Calculated properties

WC run on Ga₆N₅P in P31m, trigonal finished: hole mass (harmonic mean over directions) = 0.355 m_e
PW91 run on δ-Al3Ni2 in P-3m1 finished: volume = 14.0 Å³ per atom
DFT (PBE) run on Al₃CuNi in P3m1, trigonal, silver-for-nickel substitution (Ag_Ni), substitution level 1/6 finished: substitution energy = 1.98 eV
PBE+D3(BJ) run on β-brass (CuZn) in Pm-3m, (110) surface, 6.2 Å film (remark: doubtful: it includes the strain energy of another functional's geometry) finished: surface energy = 1.80 J/m²
DFT-LDA run on GeSiW(110) surface in I4mm, tetragonal, 11.5 Å slab finished: work function = 4.61 eV
DFT (PBEsol) run on NiAs-type NiTe in P6₃/mmc, hexagonal, neutral nickel vacancy (V_Ni), +0.5% biaxial strain in the (0001) plane, 32-atom supercell finished: density of states within about 0.4 eV of the Fermi level = 0.617 states/eV per atom
optB86b-vdW run on anti-CdI2-type CTa₂(10-10) surface, 8.0 Å slab finished: density of states within about 0.2 eV of the Fermi level = 0.868 states/eV per atom
RPBE run on O₈Ti₃Zn₂(0001) surface in R-3m, rhombohedral, 9.4 Å slab (remark: doubtful: it includes the strain energy of another functional's geometry) finished: surface energy = 0.22 J/m²
DFT (PBE) run on Hg₃MgTe₅Zn in Imm2, orthorhombic (remark: doubtful: it includes the strain energy of another functional's geometry) finished: formation energy = -0.33 eV per atom
DFT (PBE) run on Si6C5Ge in Cm, Ga substituting for Si (site 2 of 6), 16.7% Ga finished: lattice constant a = 10.99 Å, lattice constant b = 3.138 Å, lattice constant c = 9.740 Å, mean distance from the doped site to its nearest neighbour = 1.997 Å, change in volume per atom = 1.570 %
PBE+D3 run on GeN₄Si₂ in P2₁/m, monoclinic finished: calculated smallest direct gap = 3.871 eV
DFT (PBEsol) run on Na2SiO3 in Cm, neutral O vacancy (4-fold site), 36-atom cell, from the pure elements (remark: doubtful: it relaxed to a cell whose proportions differ from the given one's by over 8%) finished: formation energy = 5.77 eV